Computed values

Crystal, Symmetry, Case, Theory, Remark, Result
"Ru(0001)-p(2×2)-O (θ = 1/4, hcp sites)", -, "P atom (in ClP; bonded to Cl, and to O and 2 Ru of the surface) of reacted PCl3 (split into ClP (on O and Ru) and 2 × Cl (on Ru)), surface coverage 0.99 nm⁻²", PBEsol ΔSCF on r2SCAN+rVV10 geometries, "its lab check passed, but had no case like this; other products may be lower", BE(P 2p3/2) relative to the Fermi edge with single-line experimental calibration 130.48 eV
h-boron nitride, No. 194, In_B, r2SCAN+rVV10, this charge state isn't settled, dNN(In–N) at q = +2 2.06 Å; off-centre displacement of the In atom at charge +2 1.34 Å
amorphous SiO2 with 4.1 OH per nm², -, "reacted HNEt2 (turned into C4H12N (with H from the slab, with no bond to the surface)), coverage 0.69 per nm²", r2SCAN on r2SCAN+rVV10 geometries, "one small patch, and a learned potential made the glass; the surface is metastable, as it has a lower form; other products may be lower", adsorbate-induced vacuum level shift relative to the adsorbate-free surface -0.67 eV
aluminium, No. 225, "brittle cleavage on a (111) plane containing an interstitial carbon layer, C coverage 3.63 atoms nm⁻² or 1 per 4 primitive 1×1 cells, no net cell charge, cleavage through a 2.30 Å interlayer gap, C on the relaxed free surface after separation", r2SCAN, -, electron work function (of the face with C) 3.82 eV